First-principles data

Zr₂CoNi₃Si₄ [#115] was studied in GGA-PBEsol, where its a equals 3.753 Å and its unit-cell parameter c equals 9.436 Å.

Within HSE06 hybrid DFT, Cl replacing O (next to 4 Gd) in gadolinium zirconate (Gd₂Zr₂O₇) [#227] (sublattice concentration 1/28) (remark: doubtful) is found to have a total spin magnetic moment of the cell of 55.5 μB and a maximum site-projected spin moment of 6.848 μB.

Within HSE06 hybrid DFT, Ti₄Ir₄Si₃Ge [#6] is found to have a calculated band-gap energy of 0.0 eV.

Within MACE-MPA-0 (machine-learned potential), Mn₃CrGa₂ [#38] is found to have a bulk modulus K of 120 GPa.

The (110) facet of Hf₂MnRh [#225] (4.5 Å thin film) was studied in r2SCAN meta-GGA (remark: doubtful: it includes the strain energy of another functional's geometry), where its surface formation energy equals 2.0 J m⁻².

Within r2SCAN meta-GGA, a neutral Pb monovacancy (site 3 of 3) in Pb₅Sn₂S₇ [#2] (relative to the pure elements, supercell of 28 atoms) is found to have an energy of formation of 1.6 eV.

Ti substituting for Nb (site 3 of 5) in TaNb12Sb3 [Pmmm] (8.33% Ti) was studied in TM, where its DOS near EF (about ±0.4 eV) equals 0.855 states/eV per atom.

Within GGA-PBEsol, Na substituting for W in ZnWO4 [P2/c] (1 in 4) (remark: doubtful: it relaxed to a cell whose proportions differ from the given one's by over 8%) is found to have a total spin magnetic moment of the cell of 5 μB and a maximum site-projected spin moment of 0.898 μB.